Calculated properties

| formula | system | theory | remark | Zn 2p BE shift vs. mean Zn BE of the defect-free film [eV] |
|---|---|---|---|---|
| amorphous InGaZnO4 (cooled at 3 K/ps) | Zn atom (neighbours O at 1.94, 1.99 and 2.01 Å; H at 1.69 Å; nearest metal Zn at 2.88 Å; 1.69 Å from the defect) at interstitial H (charge -1; as H on metal; nearest metals Zn at 1.7 Å, Zn at 1.9 Å, In at 2.2 Å, Ga at 2.7 Å and Ga at 3.1 Å) | r2SCAN ΔSCF | not checked against measurements; a learned potential made the glass; usually not the lowest form at this charge; includes a lasting rearrangement of the glass; without the cell's charged background, about 0.2 eV higher per unit of positive charge | 0.14 |